Calculated properties

Q: What does scalar-relativistic r²SCAN give for an isolated pair of neutral Ti and Re atoms (lowest electronic state found, relative to the separate atoms) (remark: not checked against measurements; r2SCAN's free Ti atom has a configuration that isn't the lowest in CCSD(T); lacks spin-orbit coupling, which matters here)?
A: The interaction energy (1 Å apart) is 125.2 eV, the interaction energy (1.1 Å apart) is 73.07 eV, the interaction energy (1.2 Å apart) is 41.39 eV, the interaction energy (1.3 Å apart) is 21.98 eV, the interaction energy (1.4 Å apart) is 10.33 eV and the interaction energy (1.5 Å apart) is 3.656 eV.

Task: estimate the scalar-relativistic r²SCAN result for a single gas-phase pair of neutral Be and Zr atoms (lowest electronic state found, relative to the separated-atom limit) (remark: not checked against measurements; r2SCAN's free Zr atom has a configuration that isn't the lowest in CCSD(T)).
Answer: interaction energy (2.2 Å apart) -0.897 eV